Computed values

Pd3InSn in Cmcm by Meep, on r²SCAN → wire-grid extinction ratio at 365 nm 18.0 dB, wire-grid transmittance at 365 nm 64 %
Mg2InAsN4 in Pmn2_1, #31, temperature: 300, grain: 20, mass of: As, mass: 121.8 by Boltzmann equation in the hybrid HSE06, with As's mass set to 121.8 → mean lattice thermal conductivity at 300 K by the Boltzmann equation in HSE06, with one element's mass changed 41.33 W/(m K), lattice thermal conductivity in its best direction at 300 K by the Boltzmann equation in HSE06, with one element's mass changed 47.85 W/(m K), lattice thermal conductivity in its worst direction at 300 K by the Boltzmann equation in HSE06, with one element's mass changed 31.69 W/(m K), ratio of the best direction's lattice thermal conductivity to the worst's at 300 K by the Boltzmann equation in HSE06, with one element's mass changed 1.51, mean lattice thermal conductivity with one isotope of each element at 300 K by the Boltzmann equation in HSE06, with one element's mass changed 41.93 W/(m K), mean width of the phonons, as a share of their frequency, at 300 K by the Boltzmann equation in HSE06, with one element's mass changed 0.52 %